First-principles data

With DFT-PBEsol, we obtain for a Cl_S center in Pb2STe (R-3m, rhombohedral) (1 in 7) a substitution energy of -0.63 eV.
With PBE+D3(BJ), we obtain for a Sr_Rb center in CsRbCl2 (P4/mmm, tetragonal) (under +2% of biaxial strain in the (001) plane, 1 in 8) (remark: doubtful: it includes the strain energy of another functional's geometry) a substitution energy of 1.56 eV.